Computed values

Within PBEsol, tetragonal In₃P₂Sb (I4̄m2) is found to have a lowest optical phonon at the zone centre (negative if imaginary) of 40.95 cm⁻¹.